Calculated properties

* LaYRu (P-62m): r2SCAN formation enthalpy -0.21 eV per atom
* Zr3TaAl2C2 (P3m1, #156): r2SCAN formation enthalpy -0.70 eV per atom
* FeAuO4 (I4_1md, #109): r2SCAN+U formation enthalpy -0.68 eV per atom
* Ba4GeSeBr2 (P2/m, #10): r2SCAN+rVV10 formation enthalpy -1.80 eV per atom
* CaYPd (C2/m, #12): r2SCAN formation enthalpy -0.53 eV per atom
* PdHfF6 (P-31c, #163): r2SCAN formation enthalpy -3.03 eV per atom
* Mg2AgGa9 (P4/mmm): r2SCAN formation enthalpy 0.02 eV per atom
* Ba3Pt2Sn7 (Cmmm): r2SCAN formation enthalpy -0.67 eV per atom
* Sr6MnO8 (Fm-3m, #225): r2SCAN+U formation enthalpy -2.81 eV per atom
* RbPbI3 (Pnma): r2SCAN+rVV10 formation enthalpy -1.15 eV per atom
* VMoGe4 (C2/m, #12): r2SCAN formation enthalpy -0.09 eV per atom
* SrCa2Ti2O7 (P4_2/mnm, #136): r2SCAN formation enthalpy -3.40 eV per atom
* GdZnAlGe2 (P3m1, #156): r2SCAN formation enthalpy -0.51 eV per atom
* La8RuZn2 (C2/m, #12): r2SCAN formation enthalpy -0.18 eV per atom
* CoCrV4O12 (P1): r2SCAN+U formation enthalpy -2.22 eV per atom
* La3Ge4 (Immm, #71): r2SCAN formation enthalpy -0.85 eV per atom
* Rb2NpCl4F2 (C2/m): r2SCAN+rVV10 formation enthalpy -2.78 eV per atom
* KMg4AsP2 (P4/mmm, #123): r2SCAN formation enthalpy -0.78 eV per atom
* Ca4InSnN2 (Amm2): r2SCAN formation enthalpy -0.87 eV per atom
* Ti3Te3S (P2_1/m, #11): r2SCAN formation enthalpy -1.00 eV per atom
* V10Co (C2/m, #12): r2SCAN formation enthalpy -0.05 eV per atom
* Pd2Pt3Cu2 (C2/m): r2SCAN formation enthalpy -0.10 eV per atom
* Ca2CuRuO6 (P2_1/c, #14): r2SCAN+U formation enthalpy -1.98 eV per atom
* Ti6NiGe2 (P-62m, #189): r2SCAN formation enthalpy -0.54 eV per atom